Computed values

Within r²SCAN, V3Nb3Pt2 [Pmm2, orthorhombic] is found to have a DOS near E_F (about ±0.2 eV) of 1.369 states/eV per atom.
Within SCAN, MoRhCu4 [F-43m, cubic] is found to have a DOS near E_F (about ±0.2 eV) of 0.765 states/eV per atom.
SrCa2Cu [P4mm, tetragonal] was studied in r2SCAN+SOC, where its DOS near E_F (about ±0.2 eV) equals 0.902 states/eV per atom and its ⟨v_F⟩ equals 3.581 10⁵ m/s.
Within r2SCAN+SOC, Ti2CuSn [P4/mmm] is found to have a DOS near E_F (about ±0.2 eV) of 0.940 states/eV per atom.
Within PBEsol, CuAl7 [Cmmm, orthorhombic] is found to have a DOS near E_F (about ±0.2 eV) of 0.344 states/eV per atom.
Ga2NAs [R3m] (at 12 GPa) was studied in mBEEF, where its DOS near E_F (about ±0.2 eV) equals 0.101 states/eV per atom.
Within PBEsol, Ti4W [I4/m, tetragonal] is found to have a DOS near E_F (about ±0.2 eV) of 1.588 states/eV per atom.
Cr2Sn [I4/mmm] was studied in r²SCAN, where its DOS near E_F (about ±0.2 eV) equals 0.792 states/eV per atom, its ⟨v_F⟩ equals 3.439 10⁵ m/s, its polycrystalline shear modulus in the Voigt-Reuss-Hill approximation equals 93.05 GPa, its Young's modulus (Voigt–Reuss–Hill average) equals 239.8 GPa, its elastic stiffness coefficient c11 equals 319.9 GPa and its elastic stiffness coefficient c12 equals 105.1 GPa.
Within OFR2, MgGa5 [P-62m, hexagonal] (remark: doubtful) is found to have a DOS near E_F (about ±0.2 eV) of 0.355 states/eV per atom.
Within LAK, Ti2Cr [Cmcm] is found to have a DOS near E_F (about ±0.2 eV) of 1.265 states/eV per atom.
Within LAK, TiPdAl [P63/mmc] is found to have a DOS near E_F (about ±0.2 eV) of 0.727 states/eV per atom.
indium bismuthide (InBi) [P4/nmm, tetragonal] (biaxial ε_∥ = +1.6%, (001) plane) was studied in WC (remark: doubtful), where its DOS near E_F (about ±0.2 eV) equals 0.328 states/eV per atom.